Calculated properties

| Formula | Space group | Case | Method | Remark | low-temperature effective formation energy at exact stoichiometry [eV] |
|---|---|---|---|---|---|
| Cu3Al | Pmmn | added Al atom, on the Cu sublattice, displacing the host Cu, axes chosen with a < b | PBEsol + dilute-defect thermodynamics | not checked against measurements; a host atom left its site as it relaxed; may not be converged with the cell's size; may depend on the cell's size | 3.62 |